Simulation summary

We ran r²SCAN on Al₂BeTe₃Se [#1] and found that its direction-averaged optical dielectric constant is 6.770 and its zero-frequency electronic refractive index (directional average) is 2.602. When V₂Nb [#227] is calculated with HSE, the lowest zone-center optical phonon frequency (negative if imaginary) is 179.3 cm^-1. We ran LDA on Ag2Ga2SeSTe2 [C2] (+1% biaxial strain in the (001) plane) and found that its average volume per atom is 25.4 Å^3/atom. When Bi₂PtCa [#187] is calculated with LDA, the near-Fermi-level density of states (DOS, window half-width ≈ 0.4 eV) is 0.546 states/eV per atom. When ScSeF [#12] (+1.5% (001) biaxial strain) is calculated with rVV10, the lowest zone-center optical phonon frequency (negative if imaginary) is 84.21 cm^-1. We ran PET-MAD-S 1.6 (machine-learned potential) on PoAl₂S₄ [#87] and found that its bulk modulus is 23 GPa. We ran GGA-PBEsol on Ga₆InP₇ [#44] (+2.4% biaxial (001) strain at constant perpendicular cell length) and found that its calculated band gap Eg is 1.12 eV. When InAlTe3 [C2/m] is calculated with r²SCAN+D3(BJ), the average electron effective mass is 0.43 m0. When Zn₂Hg₄S₃Se₃ [#156] (-0.75% (0001) biaxial strain) is calculated with GGA-PBEsol, the energy difference ΔE with respect to the unstrained lattice is 0.785 meV per atom and the mean in-plane stress (negative in compression) is -0.677 GPa. We ran PBEsol+DMFT on Hf2MoPd [P4/mmm] and found that its largest screened d-shell local moment in the paramagnetic phase is 0.117 Bohr magnetons, its largest unscreened (instantaneous) d-shell local moment is 1.712 Bohr magnetons and its quasiparticle mass enhancement is 1.066. When Ga₃InAs₄ [#25] is calculated with r²SCAN, the cell length a is 4.077 Å, the unit-cell parameter b is 8.174 Å, the lattice parameter c is 5.785 Å, the mass density is 5.372 g/cm³, the average nearest-neighbour interatomic distance is 2.476 Å and the average distance from As to its 4 nearest neighbors is 2.503 Å. We ran TPSS on SnAu [#62] and found that its near-Fermi-level density of states (DOS, window half-width ≈ 0.2 eV) is 0.433 states/eV per atom. When InKFr₂H₂F₄ [#139] is calculated with r²SCAN, the ΔHf is -2.10 eV/atom. When BiTiLaO₆ [#149] is calculated with r²SCAN, the calculated band gap Eg is 2.28 eV. When GaW₆Ti [#38] is calculated with PET-OMat-S (machine-learned potential), the Hill shear modulus is 90.84 GPa, the modulus of elasticity (Hill average) is 240.9 GPa, the Poisson's ratio (Hill) is 0.326, the polycrystalline longitudinal sound velocity is 4.721 km s⁻¹, the transverse wave speed cT in a polycrystalline solid is 2.398 km s⁻¹ and the Debye temperature (elastic) is 317.3 K. When Zr2TaNbO8F2 [P2] (+2.25% biaxial strain in the (001) plane, other dimensions held) is calculated with GGA-PBEsol, the lowest zone-center optical phonon frequency (negative if imaginary) is 97.19 cm^-1. We ran GW (G0W0@r²SCAN) on Hg₃BeS₄ [#121] (+1% biaxial (001) strain at constant perpendicular cell length) and found that its calculated Eg^dir is 1.265 eV. We ran MACE-MPA-0 (machine-learned potential) on Pb₂AlNaO₆ [#146] and found that its bulk modulus is 100 GPa. When TiTa5 [P2/m] is calculated with GGA-PBEsol, the average volume per atom is 17.5 Å^3/atom. When PtZn₂O₄ [#65] is calculated with GGA-PBEsol, the Debye temperature (elastic) is 367.4 K. When AlGaAs₂ [#25] is calculated with r²SCAN, the calculated band gap Eg is 1.63 eV. We ran MS-PBEl on MnCu [P4/mmm] and found that its net spin moment is 0.00 μB/atom. When ZnSb₂Se [#160] is calculated with PET-OMAD-S+D3(BJ) (machine-learned potential), the average volume per atom is 26.3 Å^3/atom. We ran r²SCAN on MoNaCsCl₆ [#149] (-2.4% (0001) biaxial strain) and found that its average volume per atom is 33.4 Å^3/atom.